Task: estimate the RPBE result for Ga at the fcc Cu Σ9 (221)[1$\bar{1}$0] symmetric tilt GB (one solute atom per 0.77 nm²) (remark: only its sign in r2SCAN was checked against measurements).
Answer: free-surface minus interface segregation energy per solute atom (Rice-Wang, negative = embrittling), with the most stable site on either fracture surface -0.27 eV

Q: What does DFT (r2SCAN) give for Mo substituting for Cu at the (112)[1-10] symmetric tilt grain boundary in θ-CuAl2 (one solute atom per 0.83 nm²) (remark: not checked against measurements; the fracture surfaces are metastable)?
A: The solute-induced change in the work of separation per solute atom in the Rice-Wang model, solute staying where cleavage leaves it (negative = embrittling) is 1.05 eV, the change in work of separation per unit area (solute left in its as-cleaved position) is 0.20 J/m² and the surface segregation energy from a substitutional site in bulk CuAl$_2$, solute left at its as-cleaved site (negative if bound) is -0.12 eV.

Task: estimate the RPBE result for grain-boundary Ar in bcc Mo, S3 (112)[1$\bar{1}$0] symmetric tilt boundary (one solute atom per 0.73 nm²) (remark: only its sign in r2SCAN was checked against measurements).
Answer: solute-induced change in the work of separation per solute atom in the Rice-Wang model, solute staying where cleavage leaves it (negative = embrittling) -7.01 eV

Task: estimate the RPBE result for Fe at the coincidence interface of Cu(111) with Ti-terminated TiN(111) (one solute atom per 0.66 nm², matched at 4:3 surface cells, rotated by 30°, TiN strained by -2.4% and -2.4%) (remark: the same calculation in r2SCAN missed its lab check; an idealized interface, with no sites tried inside the TiN; the conductor would break within itself first).
Answer: Rice-Wang embrittlement energy per solute atom, signed negative for embrittlers and positive for cohesion enhancers, solute ending up on the TiN fracture surface 0.37 eV

Q: What does DFT-PBEsol give for Ni solute atom at the Σ3 (112) symmetric tilt grain boundary about [1$\bar{1}$0] in fcc Al (one solute atom per 0.78 nm²) (remark: only its sign in r2SCAN was checked against measurements; may depend on the cell's size)?
A: The free-surface minus interface segregation energy per solute atom (Rice-Wang, negative = embrittling), with the most stable site on either fracture surface is 0.60 eV.

Q: What does RPBE give for Mg at the Ru(0001)/N-terminated WC-type TaN(0001) coincidence interface (one solute atom per 1.01 nm², matched at 16:13 surface cells, rotated by 13.9°, TaN strained by 2.2% and 2.2%) (remark: the same calculation in r2SCAN missed its lab check; an idealized interface, with no sites tried inside the TaN; the fracture surfaces are metastable)?
A: The Δ(2γ_int) per solute atom in the Rice-Wang model, solute on the Ru fracture surface (negative = embrittling) is 0.55 eV.

Q: What does RPBE give for Au segregated to the coincidence interface between Mo(110) and Ru(0001) (one solute atom per 1.05 nm², matched at 15:16 surface cells, rotated by 24.7°, Ru strained by 3% and 0.9%) (remark: the same calculation in r2SCAN missed its lab check; an idealized interface, with no sites tried inside the Ru)?
A: The Δ(2γ_int) per solute atom in the Rice-Wang model, solute on the Mo fracture surface (negative = embrittling) is -1.27 eV.

Task: estimate the RPBE result for Mo at the coincidence interface of Ru(0001) with TiN(001) (one solute atom per 1.01 nm², matched at 16:11 surface cells, rotated by 4.3°, TiN strained by 3.1% and -0.2%) (remark: the same calculation in r2SCAN missed its lab check; an idealized interface, with no sites tried inside the TiN).
Answer: Δ(2γ_int) per solute atom in the Rice-Wang model, solute on the Ru fracture surface (negative = embrittling) -0.09 eV

Task: estimate the r2SCAN+rVV10 result for Ni at the coincidence interface of Mo(110) with two sheets of graphene (one solute atom per 1.12 nm², matched at 16:22 surface cells, rotated by 6.2°, graphene strained by -0.1% and -2.6%) (remark: the same calculation in r2SCAN missed its lab check; an idealized interface, with no sites tried inside the graphene).
Answer: change in ideal cleavage energy per impurity atom with the impurity staying on graphene (Rice–Wang, negative if weakening) 3.79 eV and change in the ideal work of separation per unit area, solute on the graphene side of the fracture 0.54 J/m²

Task: estimate the RPBE result for Ga at the coincidence interface of Mo(110) with TiN(001) (one solute atom per 0.84 nm², matched at 12:10 surface cells, rotated by 26.2°, TiN strained by -1.9% and -4.1%) (remark: the same calculation in r2SCAN missed its lab check; an idealized interface, with no sites tried inside the TiN; the fracture surfaces are metastable).
Answer: Δ(2γ_int) per solute atom in the Rice-Wang model, solute on the Mo fracture surface (negative = embrittling) -1.81 eV

Q: What does rev-vdW-DF2 give for Mo at the coincidence interface of Rh(111) with two sheets of graphene (one solute atom per 0.81 nm², matched at 13:16 surface cells, rotated by 13.9°, graphene strained by -1.6% and -1.6%) (remark: the same calculation in r2SCAN missed its lab check; an idealized interface, with no sites tried inside the graphene)?
A: The change in ideal cleavage energy per impurity atom with the impurity staying on graphene (Rice–Wang, negative if weakening) is 7.75 eV.

Task: estimate the r2SCAN+rVV10 result for Cl substituting for Ni at the coincidence interface of Pnma NiSi(010) with two sheets of graphene (one solute atom per 1.13 nm², matched at 4:21 surface cells, rotated by 12.6°, graphene strained by 2.4% and 1%) (remark: the same calculation in r2SCAN missed its lab check; an idealized interface, with no sites tried inside the graphene).
Answer: Rice-Wang embrittlement energy per solute atom, signed negative for embrittlers and positive for cohesion enhancers, solute ending up on the NiSi fracture surface -1.04 eV and change in work of separation per unit area, solute on the NiSi fracture surface -0.15 J/m²

Task: estimate the DFT (r2SCAN) result for Pt at the Σ5 symmetric tilt grain boundary on the (310) plane with [001] tilt axis in fcc Rh (one solute atom per 0.91 nm²) (remark: only its sign was checked against measurements).
Answer: solute-induced change in the work of separation per solute atom in the Rice-Wang model, solute staying where cleavage leaves it (negative = embrittling) -0.14 eV and change in work of separation per unit area (solute left in its as-cleaved position) -0.02 J/m²

Q: What does RPBE give for V at the coincidence interface of Mo(110) with bcc Ta(110) (one solute atom per 0.63 nm², matched at 9:8 surface cells, rotated by 19.5°, Ta strained by 1.1% and 1.1%) (remark: the same calculation in r2SCAN missed its lab check; an idealized interface, with no sites tried inside the Ta; an atom of the conductor has entered the other material)?
A: The Δ(2γ_int) per solute atom in the Rice-Wang model, solute on the Mo fracture surface (negative = embrittling) is -0.04 eV.

Task: estimate the DFT-PBEsol result for Sn on the Si site at the (112)[1$\bar{1}$0] symmetric tilt grain boundary in C11b WSi$_2$ (one solute atom per 0.82 nm²) (remark: not checked against measurements).
Answer: free-surface minus interface segregation energy per solute atom (Rice-Wang, negative = embrittling), with the most stable site on either fracture surface -1.33 eV

Q: What does DFT-PBEsol give for cobalt at the Σ7 (321)[$\bar{1}$11] symmetric tilt grain boundary in fcc iridium (one solute atom per 0.83 nm²) (remark: only its sign in r2SCAN was checked against measurements)?
A: The free-surface minus interface segregation energy per solute atom (Rice-Wang, negative = embrittling), with the most stable site on either fracture surface is -0.50 eV.

Task: estimate the DFT (r2SCAN) result for Cr segregant at the Ta-terminated Mo(110)/WC-type TaN(0001) coincidence interface (one solute atom per 1.05 nm², matched at 15:14 surface cells, rotated by 0.4°, TaN strained by 1.4% and -0.7%) (remark: this method missed its lab check; an idealized interface, with no sites tried inside the TaN; the host has moments that may be an artifact).
Answer: Rice-Wang embrittlement energy per solute atom, signed negative for embrittlers and positive for cohesion enhancers, solute ending up on the TaN fracture surface -0.33 eV and change in work of separation per unit area, solute on the TaN fracture surface -0.05 J/m²

Task: estimate the DFT (r2SCAN) result for substitutional Mo on the Ni site at the NiAl(110)/Ru(0001) coincidence interface (one solute atom per 0.93 nm², matched at 8:15 surface cells, rotated by 30°, Ru strained by -0.2% and -2.2%) (remark: this method missed its lab check; an idealized interface, with no sites tried inside the Ru; the conductor would break within itself first).
Answer: Rice-Wang embrittlement energy per solute atom, signed negative for embrittlers and positive for cohesion enhancers, solute ending up on the NiAl fracture surface 0.59 eV and change in work of separation per unit area, solute on the NiAl fracture surface 0.10 J/m²

Task: estimate the RPBE result for Mn segregant at the N-terminated Ir(111)/TiN(111) coincidence interface (one solute atom per 1.02 nm², matched at 16:13 surface cells, rotated by 13.9°, TiN strained by 0.8% and 0.8%) (remark: the same calculation in r2SCAN missed its lab check; an idealized interface, with no sites tried inside the TiN).
Answer: Rice-Wang embrittlement energy per solute atom, signed negative for embrittlers and positive for cohesion enhancers, solute ending up on the TiN fracture surface 0.53 eV

Q: What does DFT-PBEsol give for Ti substituting for Ni at the Σ3 (111)[1-10] symmetric tilt grain boundary in fluorite NiSi2 (one solute atom per 0.88 nm²) (remark: not checked against measurements; a lower, rearranged form isn't counted)?
A: The free-surface minus interface segregation energy per solute atom (Rice-Wang, negative = embrittling), with the most stable site on either fracture surface is 1.04 eV.

Task: estimate the DFT-PBEsol result for Ru substituting for Ni at the (111) twin boundary in MnP-type NiSi (one solute atom per 1.14 nm²) (remark: not checked against measurements; the cut leaves faces that lie above the crystal's plain ones).
Answer: solute-induced change in the work of separation per solute atom in the Rice-Wang model, solute staying where cleavage leaves it (negative = embrittling) 0.98 eV

Q: What does RPBE give for silicon at the Σ11 (113)[1$\bar{1}$0] symmetric tilt boundary of body-centered cubic W (one solute atom per 1.00 nm²) (remark: only its sign in r2SCAN was checked against measurements)?
A: The free-surface minus interface segregation energy per solute atom (Rice-Wang, negative = embrittling), with the most stable site on either fracture surface is -0.83 eV.